Computed values

ωB97M-V//PBE0-D3(BJ) predicts that the gas-phase reaction HfCp2Cl2 + NH3 → HfCpCl2(NH2) + CpH (remark: not checked against measurements; the barrier from the reactants' complex may be much higher) has an activation enthalpy at 298 K (one step, from separated reactants) of 131.1 kJ/mol, a Gibbs energy of activation at 298 K and 1 bar (one step, from separated reactants) of 174 kJ/mol, a Gibbs energy of activation at 500 K and 1 bar (one step, from separated reactants) of 205 kJ/mol and a Gibbs energy of activation at 700 K and 1 bar (one step, from separated reactants) of 235 kJ/mol.
HSE06 on r2SCAN geometries gives an In atom (bonded to 6 O; 3.86 Å from the defect) at an O vacancy (charge 0; the missing O was bonded to 1 In, 2 Ga and 1 Zn; nearest metals Zn at 1.7 Å, Ga at 1.8 Å, Ga at 1.9 Å, In at 2.5 Å and Zn at 3.7 Å) in reduced-density amorphous InGaZnO$_4$ (ρ = 5.24 g cm⁻³) (remark: such values missed their lab check, which had only other elements; a learned potential made the glass) a quadrupole coupling C_Q of ¹¹⁵In of 313 MHz.
a collision-limit estimate on CCSD(T)//PBE0-D3(BJ) gives the gas-phase reaction Sc(NCO)3 → Sc(NCO)2 + NCO (remark: not checked against measurements) a log10 of an upper bound on the high-pressure rate constant in s⁻¹ (200 °C) of -38.6, a log10 of an upper bound on the high-pressure rate constant in s⁻¹ (300 °C) of -28.5 and a log10 of an upper bound on the high-pressure rate constant in s⁻¹ (400 °C) of -21.5.
r²SCAN predicts that tetragonal (P42/nmc) Hf0.5Zr0.5O2 with Ga on 3.12% of the cation sites and Ta on 3.12% of the cation sites (stress-free, one quasi-random Hf15Zr15GaTaO64 cell) (remark: the same calculation in r2SCAN+rVV10 missed its lab check) has a mean static permittivity (at fixed strain) of 66.9, a lowest principal static permittivity (at fixed strain) of 17.9, a middle principal static permittivity (at fixed strain) of 66.7 and a highest principal static permittivity (at fixed strain) of 116.1.
LAK on r2SCAN geometries gives a Ga atom (bonded to 5 O at 1.85 to 1.97 Å) in Ga$_2$O$_3$ (amorphous) (defect-free, quenched sample 2) (remark: such values missed their lab check; a learned potential made the glass) a quadrupole coupling C_Q of ⁷¹Ga of -5.3 MHz.
DD-PBE0 on HSE06 geometries gives Nb on Si's site in diamond cubic Si (space group Fd-3m) (charge 0, spin 1/2, about D2d symmetry, nucleus: Si with 4 Si at 2.34 to 2.36 Å, 3.88 Å from the atom with the most spin, mean of 8 alike) (remark: the isotropic part lacks core polarization) an isotropic ²⁹Si hyperfine coupling a of -29.8 MHz and an axial ²⁹Si hyperfine coupling b (A∥ = a + 2b) of -1.13 MHz.
CCSD(T)//ωB97X-D3(BJ) predicts that the reaction Y(NH$_2$)$_2$(g) + e⁻ → Y(NH$_2$)⁺(g) + NH$_2$⁻(g) + e⁻ (remark: not checked against measurements) has a thermochemical threshold energy at 0 K of 9.00 eV.
GGA-PBEsol predicts that Lu$_2$CoGa$_8$ (space group No. 123) (r2SCAN structure) has a ballistic conductance per area (across the (001) plane) of 0.353 ×10¹⁵ S/m², a ballistic conductance per area (across the (100) plane) of 0.624 ×10¹⁵ S/m², a ballistic conductance per area (across the (110) plane) of 0.658 ×10¹⁵ S/m², a ballistic conductance per area (across the (101) plane) of 0.604 ×10¹⁵ S/m² and a ballistic conductance per area (across the (111) plane) of 0.641 ×10¹⁵ S/m².
optB88-vdW on rev-vdW-DF2 geometries predicts that an ordered monolayer of the carboxylic acid C9H18O2 (R-COOH → RCOO* + ½ H2, R = octyl) on bare TiN(100) (4.48 molecules per nm², 2 per cell) (remark: not checked against measurements) has a reaction energy per molecule (from the uncoated surface and the gas, negative if favourable) of -3.34 eV.
r2SCAN+rVV10 gives the polar Pca2₁ phase of Hf$_{0.5}$Zr$_{0.5}$O$_2$ doped with N on 3.12% of anion sites and compensated by vacancies on 1.56% of O sites (stress-free, one quasi-random Hf16Zr16O61N2 cell, lowest unconstrained path found for polarization reversal in 32 formula units) a volume per cation site (at the transition state) of 33.59 Å³ and a calculated band gap (at the transition state) of 3.9 eV.
PBEsol + Landauer transport predicts that hcp Ru(0001) / 3.5 Cl atoms nm⁻² / hcp Ru(0001) (listed from the bottom up, close-packed rows parallel) (remark: the same calculation in r2SCAN missed its lab check on sharp joins of pure metals; an idealized interface; a lower structure may exist) has a specific resistance of 0.400 fΩ m², a mean electron reflection probability of 40.3 % and a Landauer conductance per area of 1.009 ×10¹⁵ S/m².
HSE06 ΔSCF on r2SCAN+rVV10 geometries predicts that a surface N atom (bonded to H and 3 Al; level with the adsorbate-free surface's top heavy atom; one of 2 alike) beside reacted H2O2 (split into O2 (on Al) and 2 × H (on N)) on bare, unpassivated (10$\bar{1}$0) AlN (coverage 1.08 per nm²) (remark: its lab check passed, but had no case like this; other products may be lower) has a core-level N 1s binding energy (from the vacuum level of the adsorbate-free surface, calibrated to one measured line) of 402.22 eV and a core-level N 1s binding-energy shift (relative to the substrate's own line) of 1.10 eV.
transition-state theory on rev-vdW-DF2//r2SCAN+rVV10 gives the reaction [C6H5N]H* + Hf(NEtMe)4 → [C6H5N]Hf(NEtMe)3* + HNEtMe (Hf(NEtMe)4 = tetrakis(ethylmethylamido)hafnium) at a full inhibitor layer of aniline (bound by aniline + OH* → C6H6N* + H2O; 4.2 per nm²) on amorphous HfO$_2$ with 6.7 OH/nm² (1.19 nm² cell, gas at 10 Pa) (remark: not checked against measurements; a higher saddle may lie on the way; an unconfirmed saddle; crowded by its periodic images; one patch of a glass that a learned potential made; with estimated vibrations) a log10 of the net rate per site in s⁻¹, ignoring competing reactions (150 °C) of -30.2, a log10 of the net rate per site in s⁻¹, ignoring competing reactions (250 °C) of -25.7 and a log10 of the net rate per site in s⁻¹, ignoring competing reactions (350 °C) of -22.7.
LAK + defect scattering theory predicts that off-center Cl on Ni's site in Ni3Si (space group Pm-3m) (remark: not checked against measurements) has a residual resistivity in the dilute limit of 109 μΩ cm per at.%.
RPBE predicts that C substituting for Si at the Σ5 (210)[001] symmetric tilt grain boundary in fluorite NiSi2 (one solute atom per 1.30 nm²) (remark: not checked against measurements; the solute relaxes over 1 Å off that site) has a segregation energy from a substitutional site in bulk NiSi2 (negative if bound) (most stable site) of -2.03 eV.
PBEsol on r2SCAN geometries predicts that Mo diffusion via vacancies in hafnium(III) nitride (space group No. 225) (on Hf's site, paired with a vacancy of Hf) (remark: not checked against measurements; activation energies built on it missed their lab check) has a migration barrier (in all three dimensions) of 4.54 eV and a top of the highest hop in which the guest moves (above the lowest guest-vacancy pair) of 4.54 eV.
DD-RSH-CAM predicts that a Cl dopant on a N site ($\mathrm{Cl_{N}}$) in boron nitride (space group No. 216) has a zero phonon line (hole capture at charge +1) of 5.04 eV, a relaxation energy (hole capture at charge +1) of 1.03 eV, a mean phonon energy (hole capture at charge +1) of 108 meV, a lower bound on the Huang Rhys factor (hole capture at charge +1) of 9.5, a classical barrier to nonradiative capture (hole capture at charge +1) of 3.92 eV and an emission peak if radiative (hole capture at charge +1) of 4.01 eV.
B2GP-PLYP-D3(BJ)//ωB97X-D3(BJ) gives OH⁻ formation via the gas-phase ion-pair process Nb(OH) + e → OH⁻ + Nb⁺ + e (remark: not checked against measurements; an atom's spin-orbit lowering may be too small) a thermochemical threshold energy at 0 K of 9.70 eV.
r2SCAN-D4//ωB97X-D3(BJ) gives the gas-phase dissociative ionization e⁻ + InHI2 → InHI + I⁺ + 2 e⁻ (remark: not checked against measurements) a thermochemical threshold energy at 0 K of 13.12 eV.
r2SCAN ΔSCF on r2SCAN+rVV10 geometries gives an O atom (bonded to C, and to Si of the surface; O-C 1.36 Å, O-surface Si 1.71 Å) of intact adsorbed Mo(CO)6 on pristine (010) facet of Pnma NiSi (smallest lattice constant b) (coverage 0.89 per nm²) (remark: its lab check passed, but had no case like this; the thin slab distorts; the surface is metastable, as it has a lower form; at best metastable, as a reacted form is lower; a bond of the surface opens) a core-level O 1s binding energy (from the Fermi level, calibrated to one measured line) of 531.41 eV.
r2SCAN+rVV10//rev-vdW-DF2 gives the CHCHCHCC* → CHCHCH* + C2* step on the Si-terminated PtSi(011) surface, indexed with b < a < c (remark: not checked against measurements; the surface itself rearranges) a reaction energy (each species adsorbed separately) of 0.97 eV.
transition-state theory on rev-vdW-DF2//r2SCAN+rVV10 gives the reaction CH3* + H* → CH4(g) (recombinative desorption) at two bonded surface atoms (Al-CH3 and N-H) on otherwise unpassivated GaN(10$\bar{1}$0) surface (1.32 nm² cell) (remark: r2SCAN+rVV10 missed its lab check on barriers) a log10 of the rate constant of crossing the barrier in s⁻¹ (700 °C) of 3.9, a log10 of the rate constant of crossing the barrier in s⁻¹ (900 °C) of 5.5 and a log10 of the rate constant of crossing the barrier in s⁻¹ (1100 °C) of 6.6.
rev-vdW-DF2 gives the band of the symmetric C-H stretch of CH3 bonded to C (one mode per cell) at the reacting site after the step O-H* + Si(nPr)(OMe)3 → O-Si(nPr)(OMe)2* + MeOH on amorphous SiO$_2$ with 4.1 OH/nm² (1.5 nm² cell) (remark: not checked against measurements; one small patch, and a learned potential made the glass; the product may have lower forms) an infrared intensity (per cell, field normal to the surface) of 19 km/mol.
r2SCAN+rVV10 predicts that the reaction C2H5O* → C2H4O + H* at a full inhibitor layer of ethanol (bound by EtOH → C2H5O* + ½ H2; 4.7 per nm²) on clean Cu(111) surface (1.48 nm² cell) has a Bader charge of the reacting C atom at the transition state of 0.83 e, a Bader charge of the reacting O atom at the transition state of -1.22 e and a Bader charge of the reacting H atom at the transition state of -0.25 e.